Computed values

r2SCAN-D4//ωB97X-D3(BJ) gives the gas-phase ligand exchange Ru(EtCp)(dmpd) + Al(CH3)3 → Ru(dmpd)(CH3) + Al(EtCp)(CH3)2 (dmpd: 2,4-dimethylpentadienyl) (remark: not checked against measurements) an enthalpy of the singlet transition state for step 1 of 2 relative to the separated reactants at 298 K of 111.3 kJ/mol.
PW6B95-D3(BJ)//ωB97X-D3(BJ) gives the gas-phase reaction HfI4 + HOSiH2OSiH2OH → Hf(OSiH2OSiH2OH)I3 + HI (path: proton relay through the neighboring OH; second reactant: a molecular model of a pair of neighbouring silanols; surface modeled: silica) (remark: not checked against measurements; the direct proton transfer may be lower) an enthalpy of the singlet transition state for step 2 of 2 relative to the separated reactants at 298 K of -54.6 kJ/mol.
ωB97M-V//ωB97X-D3(BJ) predicts that the gas-phase abstraction pathway from RhCl(CO)2 + H to Rh(CO)2 + HCl (remark: this method missed its lab check on activation energies; the saddle lies below the separated products; part of the path wasn't followed, so the barrier may be higher) has a transition-state enthalpy at 298 K (relative to the separated reactants, doublet path) of -115.1 kJ/mol.
PBE0-D3(BJ)//ωB97X-D3(BJ) gives the gas-phase oxidative addition Mo(CH2CHCH2)Cp(CO) + Si2H6 → Mo(CH2CHCH2)(SiH3)2Cp(CO) (remark: the same calculation in ωB97M-V missed its lab check on activation energies; part of the path wasn't followed, so the barrier may be higher) an enthalpy of the singlet transition state for step 1 of 2 relative to the separated reactants at 298 K of -11.6 kJ/mol.